Computed values

r²SCAN+rVV10 gives P6422 TaSi2(10-11) on Pnma Ni2Si(001) a work of separation of 3.48 J m⁻², a closest atomic contact across the interface of 2.17 angstrom and a Φ(TaSi2) − Φ(Ni2Si) of -0.14 eV.
r²SCAN+rVV10 predicts that YSi2 (001) (I41/amd)/LaRu2 (100) (Fd-3m) has a work of separation of 4.03 J m⁻², a closest atomic contact across the interface of 2.33 angstrom and a Φ(YSi2) − Φ(LaRu2) of 0.89 eV.
r²SCAN+rVV10 gives the RuAl (110)–Al-ended Ti2AlC (0001) interface (remark: this method failed its lab check) a work of separation of 3.97 J m⁻², an adhesion work (no more than twice the surface energy of the metal) of 3.97 J m⁻² and a Young contact angle θ_Y of 62 deg.
r²SCAN+rVV10 gives Ti3AlN (110) (Pm-3m)/Nb (110) (Im-3m) a work of separation of 4.38 J m⁻², a closest atomic contact across the interface of 2.58 angstrom and a Φ(Ti3AlN) − Φ(Nb) of -0.59 eV.
r²SCAN+rVV10 gives the CuPd (110)–Y2O3 (110) interface (remark: this method failed a lab check: a work of adhesion's change between two substrates) a work of separation of 1.30 J m⁻², an adhesion work (no more than twice the surface energy of the metal) of 1.30 J m⁻² and a Young contact angle θ_Y of 109 deg.
r²SCAN+rVV10 predicts that Ti2AlN (10-10) (P63/mmc)/SrNiF6 (11-20) (R-3m) (remark: this method failed a lab check: work of separation) has a work of separation of 3.76 J m⁻².
r²SCAN+rVV10 predicts that SrMoO4 (112) (I41/a)/RbLuO2 (10-14) (R-3m) has a work of separation of 0.86 J m⁻², a closest atomic contact across the interface of 2.48 angstrom and an interfacial dipole of 2.05 eV.
r²SCAN+rVV10 predicts that Hf (0001) (P63/mmc)/SrMnO3 (111) (Pm-3m) (remark: this method failed a lab check: work of separation) has a work of separation of 5.03 J m⁻².
r²SCAN+rVV10 predicts that TiSi2 (010) (Fddd)/Bi2O3 (10-1) (P21/c) (remark: this method failed a lab check: work of separation) has a work of separation of 1.39 J m⁻².
r²SCAN+rVV10 predicts that the Cu (001)–W-ended W2B (001) interface has a work of separation of 4.11 J m⁻², an adhesion work (no more than twice the surface energy of the metal) of 4.04 J m⁻², a Young contact angle θ_Y of 0 deg and an interfacial distance of 2.07 angstrom.
r²SCAN+rVV10 gives Bi (0001) (R-3m)/InTe (111) (Fm-3m) a work of separation of 0.66 J m⁻², a closest atomic contact across the interface of 3.29 angstrom and a Φ(Bi) − Φ(InTe) of -0.19 eV.
r²SCAN+rVV10 gives the Cu (111)–Pd2Si (11−21) interface a work of separation of 3.05 J m⁻², an adhesion work (no more than twice the surface energy of the metal) of 3.05 J m⁻², a Young contact angle θ_Y of 50 deg and an interfacial distance of 1.88 angstrom.
r²SCAN+rVV10 gives HfO2 (110) (Pca21)/GaAsO4 (01-12) (P3121) a work of separation of 1.59 J m⁻², a closest atomic contact across the interface of 1.76 angstrom and an interfacial dipole of -1.66 eV.
r²SCAN+rVV10 gives the TiN (001)–Sr-ended SrHfO3 (010) interface (remark: this method failed a lab check: a work of adhesion's change between two substrates) a work of separation of 0.98 J m⁻², an adhesion work (no more than twice the surface energy of the metal) of 0.98 J m⁻² and a Young contact angle θ_Y of 117 deg.
r²SCAN+rVV10 predicts that the Ag (111)–LiTaO3 (10−10) interface (remark: this method failed a lab check: a work of adhesion's change between two substrates) has a work of separation of 0.62 J m⁻², an adhesion work (no more than twice the surface energy of the metal) of 0.62 J m⁻² and a Young contact angle θ_Y of 120 deg.
r²SCAN+rVV10 predicts that TaP (103) (I41md)/PrSF (001) (P4/nmm) (remark: this method failed a lab check: work of separation) has a work of separation of 0.59 J m⁻².
r²SCAN+rVV10 predicts that P63/mmc Ti3Al(0001) on Cmce Ga(001) has a work of separation of 3.03 J m⁻², a closest atomic contact across the interface of 2.54 angstrom and a Φ(Ti3Al) − Φ(Ga) of 0.08 eV.
r²SCAN+rVV10 gives I4/mcm CuAl2(101) on Ccce AuSn4(110) a work of separation of 1.49 J m⁻², a closest atomic contact across the interface of 2.47 angstrom and a Φ(CuAl2) − Φ(AuSn4) of 0.43 eV.
r²SCAN+rVV10 gives PbTiO3 (100) (P4mm)/PtP2 (100) (Pa-3) a work of separation of 1.26 J m⁻², a closest atomic contact across the interface of 1.63 angstrom and an interfacial dipole of -1.87 eV.
r²SCAN+rVV10 gives Nb6C5 (11-1) (C2/m)/4H SiC (10-10) (remark: this method failed a lab check: work of separation) a work of separation of 3.73 J m⁻².
r²SCAN+rVV10 gives InSb (100) (F-43m)/Te (10-10) (P3121) a work of separation of 0.46 J m⁻², a closest atomic contact across the interface of 2.87 angstrom and an interfacial dipole of -0.08 eV.
r²SCAN+rVV10 predicts that the Au (111)–La2SiO5 (100) interface (remark: this method failed a lab check: a work of adhesion's change between two substrates) has a work of separation of 0.79 J m⁻², an adhesion work (no more than twice the surface energy of the metal) of 0.79 J m⁻² and a Young contact angle θ_Y of 111 deg.
r²SCAN+rVV10 predicts that AlInAs2 (100) (P-4m2) [zincblende (110)]/InGaP2 (112) (P-4m2) [zincblende (110)], fit 4 has a work of separation of 1.87 J m⁻², a minimum atom–atom separation across the interface of 2.36 angstrom and an interfacial dipole of 0.06 eV.
r²SCAN+rVV10 predicts that NbRu (101) (P4/mmm)/CeO2 (110) (Fm-3m) (remark: this method failed a lab check: work of separation) has a work of separation of 2.55 J m⁻².